Calculated properties

With DFT (r2SCAN), we obtain for interstitial H in rock-salt ZrC (Fm-3m) a binding energy of one added H atom of -0.65 eV, a volume that one added H atom takes up of 2.6 Å³ and a change of the cell's net moment with one H atom added of 0.00 μB. Calculations on the (0001) surface of TiNb3S6 (P6_322) with learned potential, on a structure that it relaxed and DFT didn't yield an adsorption energy of H by a learned potential, on a structure that it relaxed and DFT didn't of -0.35 eV, an adsorption energy of OH by a learned potential, on a structure that it relaxed and DFT didn't of -2.26 eV and an adsorption energy of H less that of OH by a learned potential, on a structure that it relaxed and DFT didn't of 1.90 eV. With DFT (PBEsol), we obtain for the cation-first ZnTe/GaInAs2 interface with GaInAs2 under +0.25% strain a size of the barrier's strain of 2.93 %. Calculations on ZnSc2O4 spinel with DFT (r2SCAN) yield a net magnetic moment of 0.00 μB/atom.